Al4O15Sr6Y2 (C2, monoclinic), substitutional magnesium impurity at the yttrium site (Mg_{Y}), at the allowed chemical potentials that minimize its formation energy; r2SCAN with HSE06 band edges; formation energy with Fermi level in mid gap: -0.42 eV
Li3TlTiS4 (P-43m), Ti on Li's site; r2SCAN+rVV10 with HSE06 band edges; transition level above valence band (+3/+2): 0.25 eV; transition level below conduction band (+3/+2): 3.36 eV; transition level above valence band (+2/+1): 0.91 eV; transition level below conduction band (+2/+1): 2.70 eV; transition level above valence band (+1/0): 2.61 eV; transition level below conduction band (+1/0): 1.00 eV
BaTb2S4 (Pnma), Tb vacancy, site 4c at 0.07 0.25 0.39, in the growth that favours it most; r2SCAN+rVV10 with HSE06 band edges (remark: further charges may be stable); formation energy with Fermi level at valence band top (charge +3): 1.85 eV; formation energy with Fermi level at valence band top (charge +2): 2.13 eV; formation energy with Fermi level at valence band top (charge +1): 2.24 eV; formation energy with Fermi level at valence band top (charge 0): 3.46 eV; formation energy with Fermi level at valence band top (charge -1): 3.98 eV; formation energy with Fermi level at valence band top (charge -2): 5.16 eV
Mg2NbO6Sc(11-20) slab (R3, rhombohedral), outermost layer O, subsurface O and O, from the bulk band edges; r2SCAN; electron affinity: 3.07 eV